Co substituting for Ir in IrO2 [Pa-3] (1 in 16) was studied in BEEF-vdW (remark: doubtful: it includes the strain energy of another functional's geometry), where its substitution energy equals -0.46 eV. Within PET-OMat-S (machine-learned potential), a (110)-oriented YMg5Ba4 surface [P4/mmm] (11.6 Å film) is found to have a surface energy of 0.34 J/m2. a (100)-oriented CrWB surface [Immm] (4.6 Å film) was studied in PBEsol, where its work function equals 4.64 eV. Within PBEsol, the (100) surface of V8W [I4/mmm] (8.9 Å film) is found to have a density of states within about 0.2 eV of the Fermi level of 1.229 states/eV per atom.